When Si at the Σ11 STGB (boundary plane (332), tilt axis [1-10]) in fcc Al (taking the place of aluminum atoms, 0.89 solute atoms per square nanometre) is calculated with DFT-r2SCAN, the min. Si-Al interatomic distance, d_min is 2.59 Å and the change in grain boundary normal expansion with respect to the clean boundary is -0.04 Å.